Calculated properties

| formula | case | functional | remark | result |
|---|---|---|---|---|
| Cl-for-Si substitution at the (211) twin boundary in C11b WSi2 | Si substitutional site, 2.0 Å off the boundary plane, 1 solute/0.85 nm² | r2SCAN | not checked against measurements | segregation energy from a substitutional site in bulk WSi2 (negative if bound) -0.15 eV |
| Sb substituting for Si at the coincidence interface of tetragonal WSi2(110) with N-terminated TiN(111) | one solute atom per 0.71 nm², matched at 4:9 surface cells, rotated by 0.2°, TiN strained by 1.2% and 0.4% | r2SCAN | not checked against measurements; an idealized interface, with no sites tried inside the TiN | segregation energy from a substitutional site in bulk WSi2 (negative if bound) (most stable site) -1.79 eV |